Simulation summary

HSE06 predicts that Na substituting for Cu (site 1 of 2) in famatinite Cu3SbS4 [I-42m] (1 in 12) has a density of states within about 0.4 eV of the Fermi level of 0.025 states/eV per atom.
rMS-RPBEl gives aluminum incorporated on the arsenic sublattice in Ta4C2SbAs [P-6m2] (1 of 4 replaced) a density of states within about 0.4 eV of the Fermi level of 0.398 states/eV per atom.
r2SCAN+rVV10+SOC gives a neutral Pt-on-Zn antisite in La3Pt2NiZn3 [P-62m] (27-atom cell) a density of states within about 0.4 eV of the Fermi level of 0.611 states/eV per atom.
r2SCAN gives Ga substituting for Al (4-fold site) in Sr2Pt4CuAl3 [P-4m2] (1 in 12) a density of states within about 0.4 eV of the Fermi level of 0.425 states/eV per atom.
HSE06 gives molybdenum incorporated on the cobalt sublattice in Co2AlSi2 [P-3m1] (with 8.33% molybdenum) a density of states within about 0.4 eV of the Fermi level of 0.261 states/eV per atom.
r2SCAN+SOC predicts that Nb13Rh3 [Amm2] has a density of states within about 0.4 eV of the Fermi level of 0.799 states/eV per atom.
r2SCAN gives tin incorporated on the zirconium sublattice (site 2 of 4) in Zr4NbC2N3 [R3m] (with 25% tin) a density of states within about 0.4 eV of the Fermi level of 0.197 states/eV per atom.
vdW-DF-C09 predicts that Hf substituting for Zr in Ti3Zr2C2N3 [C2/m] (25% Hf) has a density of states within about 0.4 eV of the Fermi level of 0.320 states/eV per atom.
HSE06 gives chromium incorporated on the germanium sublattice in Ni2Ge (dinickel germanide) [P63/mmc] (with 16.7% chromium) (remark: doubtful: the cells may be in different spin or electronic states, so their differences needn't come from the stated change) a density of states within about 0.4 eV of the Fermi level of 0.326 states/eV per atom and a net spin moment of the cell of 8.428 μB.
r2SCAN predicts that As substituting for Ge in Mg3PdAl3Ge2 [P-62m] (16.7% As) has a density of states within about 0.4 eV of the Fermi level of 0.163 states/eV per atom.
r2SCAN predicts that Zr3O [P-31c] has a density of states within about 0.4 eV of the Fermi level of 0.496 states/eV per atom.
SOGGA gives tellurium incorporated on the chlorine sublattice in Rb2NbCl6 [Fm-3m] (1 of 24 replaced) a density of states within about 0.4 eV of the Fermi level of 0.697 states/eV per atom.
HISS gives neutral rhodium on the indium site in Mg6RhIn2 [P31m] (54-site supercell) a density of states within about 0.4 eV of the Fermi level of 0.310 states/eV per atom.
PBEsol gives ordered PtNi3Ge1.5Si2.5 [Pm] a density of states within about 0.4 eV of the Fermi level of 0.312 states/eV per atom.
PBEsol predicts that neutral manganese on the ruthenium site in MnRuIrGe [F-43m] (32-site supercell) (remark: doubtful) has a density of states within about 0.4 eV of the Fermi level of 0.562 states/eV per atom, a spin polarisation near the Fermi level of 86.37 %, a net spin moment of the cell of 31.05 μB and a largest spin moment on one atom of 3.383 μB.
BEEF-vdW gives Ta4V4GaGe3 [P2/m] a density of states within about 0.4 eV of the Fermi level of 0.737 states/eV per atom.
PBEsol gives a neutral missing nitrogen atom in TiMoN [P4/nmm] (24-site supercell) a density of states within about 0.4 eV of the Fermi level of 0.545 states/eV per atom.
HSE06 gives Ru2Ni3Al2Si3 [Amm2] a density of states within about 0.4 eV of the Fermi level of 0.198 states/eV per atom.
PBEsol gives In2Ga13Al9N15P9 [P31m] (close pair) a density of states within about 0.4 eV of the Fermi level of 0.110 states/eV per atom.
PBEsol gives scandium incorporated on the niobium sublattice in Nb3Te4 [P63/m] (with 8.33% scandium) a density of states within about 0.4 eV of the Fermi level of 0.431 states/eV per atom.
PBEsol predicts that Ti3PdNi3P4 [Pm] has a density of states within about 0.4 eV of the Fermi level of 0.460 states/eV per atom.
r2SCAN+rVV10 predicts that Sc3Co2In4 [P-6] has a density of states within about 0.4 eV of the Fermi level of 0.503 states/eV per atom, a spin polarisation near the Fermi level of -15.56 % and a largest spin moment on one atom of 0.923 μB.
PBEsol gives a neutral missing germanium atom (site 9 of 14) in ordered Sn0.125Ge0.875 [Pm] (32-site supercell) (remark: doubtful: a label or description may not fit the structure that was computed) a density of states within about 0.4 eV of the Fermi level of 0.202 states/eV per atom.
optB86b-vdW gives D03-ordered triiron aluminide a density of states within about 0.4 eV of the Fermi level of 1.048 states/eV per atom, a spin polarisation near the Fermi level of -33.34 % and a largest spin moment on one atom of 2.376 μB. In experiments on Fe3Al (Fm-3m), the ordered moment is 1.46 μB (D03, for Fe, Fe1 site).
optB88-vdW predicts that Ta2NbWS8 [P3m1] has a density of states within about 0.4 eV of the Fermi level of 0.512 states/eV per atom.
HSE06 predicts that a neutral missing platinum atom (site 1 of 5) in La2Pt8P [Cm] (33-site supercell) has a density of states within about 0.4 eV of the Fermi level of 0.351 states/eV per atom.
PBEsol gives palladium incorporated on the nickel sublattice in NiSi (nickel monosilicide) [Pmmn] (1 of 16 replaced) a density of states within about 0.4 eV of the Fermi level of 0.283 states/eV per atom.
HISS gives Pd25Ge9 [P-3] a density of states within about 0.4 eV of the Fermi level of 0.309 states/eV per atom.
r2SCAN gives body-centered tetragonal indium a density of states within about 0.4 eV of the Fermi level of 0.480 states/eV per atom.
optB88-vdW predicts that CaIrZn2 [Cmcm] has a density of states within about 0.4 eV of the Fermi level of 0.436 states/eV per atom.
HSE06 predicts that arsenic incorporated on the silicon sublattice (8-fold site) in Hf5Si4 [P63/mcm] (with 12.5% arsenic) has a density of states within about 0.4 eV of the Fermi level of 0.304 states/eV per atom.
HISS predicts that a neutral missing copper atom (site 5 of 6) in ordered Mg0.75Zn0.25Cu2 [Cm] (36-site supercell) has a density of states within about 0.4 eV of the Fermi level of 0.256 states/eV per atom.